Crystal	Space group	Functional	Energy of mixing from HfSeH2 and ZrSeH2 in the R3m structure [meV/atom]
H8 Hf3 Se4 Zr1	R3m, #160	WC	-0.289
H8 Hf1 Se4 Zr3	R3m, #160	RPA@r2SCAN	-0.818